formula  symmetry  functional  result
SrAg2Ga  Pnma  r2SCAN  unscreened plasma energy of free electrons 2.66 eV; least unscreened plasma energy over polarisations 1.93 eV; lowest plasmon 8.58 eV; plasmonic quality −ε1/ε2 at 633 nm 0.23; sunlight absorbed by an opaque piece 38 %; daylight through a 10 nm film 22 %
intermetallic BaPt₄Sn₂  I4/mcm, tetragonal  r2SCAN  unscreened plasma energy of free electrons 4.18 eV; least unscreened plasma energy over polarisations 3.56 eV; lowest plasmon 11.25 eV; sunlight absorbed by an opaque piece 46 %; daylight through a 10 nm film 35 %; width of hyperbolic range 0.00 eV